Simulation summary

amorphous Ca54Ti21Zr18Ni7 was studied in DFT-r2SCAN (remark: a learned potential made the glass; the alloy has partly unmixed; this method failed its lab check), where its total thermal conductivity at 300 K equals 5.03 W/(m K), its electronic thermal conductivity at 300 K equals 4.62 W/(m K) and its vibrational thermal conductivity at 300 K equals 0.41 W/(m K).
Within DFT-HSE06, a Rh-on-Si substitution (RhSi) in amorphous Si3N4 (site-to-site average) (remark: this method missed its lab check in oxides; a learned potential made the glass) is found to have a vertical level above valence band (charge -1 to 0) of 0.69 eV, a vertical level below conduction band (charge -1 to 0) of 3.52 eV, a vertical level above valence band (charge -1 to -2) of 3.51 eV, a vertical level below conduction band (charge -1 to -2) of 0.70 eV, a vertical level above valence band (charge -2 to -1) of 1.38 eV and a vertical level below conduction band (charge -2 to -1) of 2.84 eV.
Within r2SCAN+rVV10, amorphous Ge–Sb–Se (13 at.% Ge, 46 at.% Sb and 41 at.% Se) (remark: a learned potential made the glass) is found to have an electronic dielectric constant of 15.6 and a static dielectric constant of 35.1.
Within DFT-r2SCAN, amorphous hafnium silicon zirconium tantalum oxide (Si/(Hf+Si+Zr+Ta) = 0.09, Zr/(Hf+Si+Zr+Ta) = 0.09, Ta/(Hf+Si+Zr+Ta) = 0.05) (remark: a learned potential made the glass) is found to have a static dielectric constant of 18.807.
amorphous Al61Hf39 oxide was studied in r2SCAN+rVV10 (remark: a learned potential made the glass), where its electronic dielectric constant equals 3.47 and its static dielectric constant equals 12.5.
Within r2SCAN+rVV10, amorphous Sn-In-O (cation ratio Sn:In = 68:32) (remark: a learned potential made the glass) is found to have a harmonic heat capacity (500 K) of 0.432 J/(g K) and a harmonic heat capacity (600 K) of 0.446 J/(g K).
amorphous SiGeWTiOx (Si:Ge:W:Ti = 40:28:24:8) was studied in DFT-r2SCAN (remark: a learned potential made the glass), where its static dielectric constant equals 5.850.
Within r2SCAN+rVV10, amorphous Si72Ca28 oxynitride with 32% N (remark: a learned potential made the glass) is found to have an electronic dielectric constant of 2.95 and a static dielectric constant of 8.13.